1. gaseous Ga2(C2H7N2)2(Me)4 in the saturated vapor over solid Ga2(C2H7N2)2(Me)4 (C2H7N2 has SMILES CN(C)[NH-]), molecular crystal, space group P-1, 1 formula unit per primitive cell: PBE0-D4//rev-vdW-DF2 (remark: the same calculation in rev-vdW-DF2 missed its lab check on differences between like compounds; melting and decomposition are ignored; this method overstates metal-organics' vapor pressures, on average over tenfold) vapour-phase mole fraction at the temperature where the vapour pressure reaches 1 Torr 1
2. bond scission in SiI3* yielding SiI2* + I* on Si-terminated TiSi(210) (axes chosen so that b < c < a): harmonic transition-state theory on RPBE//rev-vdW-DF2 (remark: a bond is so stretched that an adsorbate may be little more than its pieces; further bonds break past the saddle) log10 of the reverse rate constant in s⁻¹ at 300 °C, per site at unit coverages 9.8
3. TiAl3 (I4/mmm, tetragonal), vacancy-mediated migration of gallium, substitutional on the Al site, paired with V_Al: PBEsol on r²SCAN geometries (remark: not checked against measurements) solute–vacancy binding energy (positive = attractive) 0.03 eV
4. the aqueous conversion of [Zn(SO4)(OH)(H2O)4]⁻ (octahedral, singlet, ligand bound by 1 sulfuryl O) to [Zn(SO4)(OH)(H2O)2]⁻ (tetrahedral, singlet, ligand bound by 1 sulfuryl O), balanced by liquid water; ligand, in any protonation state: sulfate: ωB97M-V/SMD//B3LYP-D4 with no outer waters (remark: not checked against measurements) Gibbs energy change under standard-state conditions at 25 °C -15.6 kJ/mol
5. MgO (Fm-3m), H migration by the interstitial mechanism, path: the lowest for long-range travel, charge +1: r2SCAN (remark: a rival form or path lies close; not checked against measurements) minimum eigenvalue of ΔPij = Pij(saddle) − ⟨Pij(ground state)⟩, averaged over orientations, P being the elastic dipole tensor (positive for expansion) -6.4 eV, ΔP2 (ΔP1 ≤ ΔP2 ≤ ΔP3), principal values of the saddle-point elastic dipole minus the orientation-averaged ground-state dipole, positive = expansive -2.4 eV, maximum eigenvalue of the elastic dipole difference P_saddle − ⟨Pgs⟩, with ⟨ ⟩ the average over orientations (positive = expansive) 7.4 eV
6. the reaction cyclo[C(CHCH3)CHCHCHCHCH]* → cyclo[C(CHCH2)CHCHCHCHCH]* + H* on Mo(110): harmonic transition-state theory on RPBE//rev-vdW-DF2 log10 of the rate constant of the forward reaction in s⁻¹ at 200 °C 9.8, log10 of the rate constant of the forward reaction in s⁻¹ at 300 °C 10.3, log10 of the rate constant of the forward reaction in s⁻¹ at 400 °C 10.7, log10 of the reverse rate constant in s⁻¹ at 300 °C, per site at unit coverages 4.5
7. amorphous Si3N4 functionalized with NH2 (4.3/nm²) and NH (4.3/nm²), etch step (*N)Si(OH)3 + H2O(g) → *NH + Si(OH)4(g) (H2O breaking the last Si-N back bond; once the site has reacted with 2 H2O), initial d(Si-O) = 1.62, 1.64, 1.64 Å and d(Si-N) = 1.75 Å at the reacting Si, 1.75 Å bond broken, cell area 1.16 nm²: r²SCAN+rVV10 (remark: not checked against measurements; one patch of a glass that a learned potential made; one site of one small amorphous model; the surface is metastable, as it has a lower form) energy change on adsorption of the intact reactant (negative if bound) -0.51 eV
8. cerium-doped Hf0.5Zr0.5O2, antipolar orthorhombic phase (Pbca), dopant concentration 3.12% of cation sites, 0 GPa, Zr16Hf15CeO64 quasirandom supercell, single configuration: r²SCAN+rVV10 effective coordination number around O 3.4, average length of bonds to O 2.144 Å
9. amorphous mixed oxide of indium, gallium and zinc in the atomic proportions 1:1:2, O atom (neighbours Ga at 1.84 Å (which has 4 O), Zn at 2.01 Å (3 O), Zn at 2.10 Å (4 O), In at 2.21 Å (6 O); 3.74 Å from the defect) at an O vacancy (charge +2; the missing O was bonded to 3 In and 1 Zn; nearest metals In at 2.1 Å, In at 2.2 Å, Zn at 2.4 Å, In at 2.8 Å and Zn at 3.5 Å): LAK with a full core hole on r²SCAN geometries (remark: such values missed their lab check; a learned potential made the glass; includes a lasting rearrangement of the glass) O K-edge absorption onset shift relative to the same atom without the defect -0.24 eV, shift of the intensity-weighted mean energy of the O K-edge absorption vs. the same atom with the defect absent 0.23 eV
10. the reaction Ru(EtCp)(dmpd)* → Ru(dmpd)* + (EtCp)* on Ru(0001) precovered with 5.0 H per nm², 1.59 nm² cell, dmpd: 2,4-dimethylpentadienyl: r²SCAN+rVV10//rev-vdW-DF2 (remark: the same calculation in rev-vdW-DF2 missed its lab check on clean surfaces' barriers; the search may have missed a lower arrangement of the layer; DFT didn't follow the whole path; the saddle is mainly another motion than the bond's breaking; the clean surface's value is doubtful) transition-state destabilisation relative to the clean surface, both energies referenced to the gas (positive = less stable) 0.21 eV
11. orthorhombic antipolar ZrO2 (space group No. 61, Pbca) containing chromium on 6.25% of its cation sites and charge-balancing oxygen vacancies on 1.56% of its O sites, 0 GPa, Zr30Cr2O63 quasirandom supercell, single configuration: LDA (remark: not checked against measurements) relative energy with respect to the ferroelectric Pca2_1 phase -4.6 meV per formula unit
12. interstitial H in amorphous In-Zn oxide (In:Zn = 5:1), mean over samples: HSE06 (relaxed in HSE06) (remark: a learned potential made the glass; not checked against measurements; the RPA puts such levels lower in energy) thermodynamic transition level (+1/-1) below EC (most favorable site per charge state, only hydride configurations at q = -1) -1.26 eV
13. bare Ir(111) surface, aniline adsorbed, 10 Pa gas pressure, 1.02 nm² cell: transition-state theory on rev-vdW-DF2//r²SCAN+rVV10 (remark: this method missed its lab check on desorption) log10(equilibrium coverage) of the molecularly adsorbed species at 250 °C, as a fraction of sites and with reactions neglected 0.0
14. gaseous IrOBr4, name: tetrabromooxoiridium: ωB97X-D3(BJ) largest Br–Ir–O bond angle 117 deg
15. AlCl on Ni(111), surface cell area 0.85 nm²: rev-vdW-DF2 (remark: a forced packing, past saturation) work function at a coverage of 11.8 per nm² 5.23 eV, average net Bader charge on each adsorbate at 11.8 nm^-2 0.94 e
16. adsorbed Pd cluster of size n = 3 on Cu(100), energetically preferred flat adsorption geometry: r²SCAN+rVV10 closest Pd···Pd contact within the cluster 2.64 Å, minimum distance to surface Cu atoms 2.46 Å, cluster net charge from Bader analysis -0.76 e, sum of the Hirshfeld spin moments of the cluster atoms 0.0 μ_B, energy to detach the cluster from the support with its shape held frozen (positive if bound) 9.92 eV
17. Sc_Hf–V_O pair at the 180° domain wall lying in the (010) plane of the polar o-phase (Pca2₁) of Hf0.5Zr0.5O2, X2^- mode changes sign across the DW, polar layers unshifted (locally Pbca), [001] layered cation ordering, q = +1, pair at (0, 0, 0) and (0.25, -0.25, 0.25) in the nonpolar reference cell, O_3c site, 1 pair/53 Å² of DW, DW motion by O shifts across the cation plane: PBEsol on r²SCAN+rVV10 geometries (remark: not checked against measurements; uncorrected for its images' field, which can attract the wall) energy barrier for the DW to step through the point defect, easy direction of motion 0.871 eV, migration barrier for the domain-wall step through the defect, harder direction 0.947 eV, maximum cumulative energy rise as the domain wall passes the defect, easier direction 0.941 eV, overall energy barrier for the domain wall to pass the defect, harder direction 0.947 eV
18. Co lattice-matched in-plane to an Ag(110) substrate: PBEsol (remark: the same calculation in r2SCAN+rVV10 missed its lab check on wetting; two layers have merged into one denser, buckled layer) ΔEf (ML 2) per atom vs. unstrained bulk metal 0.55 eV, ΔEf (ML 3) per atom vs. unstrained bulk metal -0.10 eV
19. low-density a-InGaZnO4 (ρ = 5.24 g/cm³), Ga atom (with a share of the trapped electrons; neighbours O at 1.86, 1.89 and 1.90 Å; nearest metal In at 2.64 Å; 4.2 Å from the defect) at interstitial H (charge -1; as a hydroxyl; nearest metals Zn at 2.5 Å, Ga at 2.5 Å, In at 2.6 Å, In at 2.7 Å and Zn at 3.0 Å): r2SCAN (remark: a learned potential made the glass; metals trap two of the electrons, and in HSE06 such forms are almost never as stable as charge +1; includes a lasting rearrangement of the glass) s-electron gain inside the atomic sphere vs. the same atom with no defect 0.06
20. gaseous SnMe3(CF3)⁻, doublet, anion of: trimethyl(trifluoromethyl)tin: ωB97X-D3(BJ) (remark: the ion is at best metastable) ZPE 3.210 eV
21. isolated neutral P–Se atom pair, most stable electronic state found, plus sign indicates excess positive charge on the Se side: scalar-relativistic r²SCAN dipole moment μ at an interatomic distance of 1.1 Å 1.30 D, dipole moment μ at an interatomic distance of 1.2 Å 1.13 D, dipole moment μ at an interatomic distance of 1.3 Å 1.01 D, dipole moment μ at an interatomic distance of 1.4 Å 0.90 D, dipole moment μ at an interatomic distance of 1.5 Å 0.80 D, dipole moment μ at an interatomic distance of 1.6 Å 0.67 D
22. densified glassy SiO2, one CH4 molecule: transition-state theory on rev-vdW-DF2 on r²SCAN+rVV10 geometries (remark: not checked against measurements; the glass is a bond-switching model; uncertain by an order of magnitude or more; a real film may be far more permeable) base-10 logarithm of the dilute-gas permeability P in mol/(m s Pa) at 25 °C, median across 5 cells -64.7, base-10 logarithm of the dilute-gas permeability P in mol/(m s Pa) at 200 °C, median across 5 cells -46.5, base-10 logarithm of the dilute-gas permeability P in mol/(m s Pa) at 400 °C, median across 5 cells -37.3, base-10 logarithm of the dilute-gas permeability P in mol/(m s Pa) at 900 °C, median across 5 cells -27.9
23. GaAs, interstitial nitrogen, charge -1, atom: As with 1 N at 1.84 Å and 3 Ga at 2.37 to 2.69 Å, 1.8 Å from the defect: r²SCAN ΔSCF (remark: such values missed their lab check; one k-point can split like atoms by about 0.3 eV) As 3d core-level shift (CLS) referenced to the ideal bulk crystal -0.78 eV, As 3d BE shift due to initial-state effects, relative to the perfect lattice -0.83 eV, final-state contribution to the As 3d core-level shift relative to the perfect crystal 0.05 eV
24. bare Mo(110) versus 4H-SiC(0001), with one OH on each top Si atom, initial uptake of MoO2Cl2 after the inhibitor (dimethylamino)trimethylsilane (100 Pa; a layer with a one-molecule gap in each cell wherever it stays), precursor partial pressure 10 Pa: transition-state theory on rev-vdW-DF2//r²SCAN+rVV10 (no better than guessing on published processes) (remark: this method missed its lab check on sticking probabilities; first steps on ideal surfaces, not a film's selectivity; this approach missed its lab check on selectivity; uptake on Mo(110) may be too high; uptake on hydroxylated SiC is rough) log₁₀ of the uptake-rate ratio of Mo(110) to hydroxylated SiC at 250 °C 9.8, log₁₀ of the uptake-rate ratio of Mo(110) to hydroxylated SiC at 400 °C 9.0, log₁₀ of the uptake-rate ratio of Mo(110) to hydroxylated SiC at 550 °C 8.4